Calculated properties

PET-OMat-S (machine-learned potential) predicts that LaYRe₄Si₂C₂ (Amm2) has a bulk modulus K of 198 GPa.
PBE gives a neutral Ta vacancy defect (Vac_Ta) in TiNb₂TaC₄ (P2/m) (32-atom cell, from the pure elements) a formation energy E_f of 5.35 eV.
r2SCAN gives the (101̄0) surface plane of AgZn₂ (P6₃/mmc) (8.8 Å film) a DOS within ~0.2 eV of E_F of 0.361 states/eV per atom.
PET-OMat-S (machine-learned potential) predicts that As substituting for Si (10-fold site) in CoCuSi4 (R-3m) (under +4.5% of biaxial strain in the (0001) plane ({111} on the underlying cubic axes), 1 in 16) has a substitution energy of 0.45 eV.
PBEsol predicts that the (010) surface of MgSb2 (P21/m) (4.0 Å film) has an E_surf of 0.48 J m-2.
PET-MAD-S 1.6 (machine-learned potential) gives In₄Ga₃P₆As (Cm) a bulk modulus K of 68 GPa.
LDA gives a neutral Ti vacancy defect (Vac_Ti) in TiMoN₂ (P3̄m1) (36-atom cell) an average nearest-neighbor outward relaxation at the defect site of 0.067 Å and a largest atomic shift in the host crystal of 0.129 Å.
MACE-MPA-0 (machine-learned potential) predicts that Pb4SnTe2S3 (C2/m) has a modulus of rigidity (Hill average) of 20.49 GPa, a Young's modulus E in the Hill approximation of 52.67 GPa, a max. Γ phonon freq. (computed cell) of 199.1 cm⁻¹ and an alloy formation enthalpy from the C2/m parent compounds Pb₄SnTe₅ and Pb₄SnS₅ of 27.39 meV atom⁻¹.
RPBE predicts that the (112̄0) surface plane of InGaAsSb (R3m) (6.6 Å film) has a conduction band minimum below the vacuum level of 4.44 eV.
PBE gives Te incorporated on the Sb sublattice (Te_Sb) in InAlPSb (R3m) (1 in 7) a substitution energy of -0.14 eV.
SevenNet-0 (machine-learned potential) gives a neutral Zn antisite on the Cd site (Zn_Cd) in CdZn₂Te₃ (P3m1) (24-atom cell, from the pure elements) a formation energy E_f of -0.07 eV.
PBEsol gives PdNiSi₂ (Pmm2) (remark: without LO-TO splitting) a highest optical phonon frequency at Γ of 392 cm⁻¹.